Q: What does r²SCAN give for caesium iodate (R3m)?
A: The minimum optical phonon frequency ω_min at the Γ point (imaginary modes negative) is 78.46 1/cm, the mean electronic dielectric constant ε_∞ is 3.189, the directionally averaged long-wavelength refractive index is 1.786 and the signed birefringence (n_ε − n_ω) is -0.115.

Task: estimate the GGA-PBEsol result for TaAu (P4/mmm) (on the lattice of TaPt).
Answer: minimum optical phonon frequency ω_min at the Γ point (imaginary modes negative) 125.2 1/cm

Q: What does GGA-PBEsol give for HgZnS2 (Pna21) (+1% biaxial strain in the (001) plane)?
A: The minimum optical phonon frequency ω_min at the Γ point (imaginary modes negative) is 31.26 1/cm.

Q: What does GGA-PBEsol give for CrAlH₆ (R3̄)?
A: The minimum optical phonon frequency ω_min at the Γ point (imaginary modes negative) is 222.6 1/cm.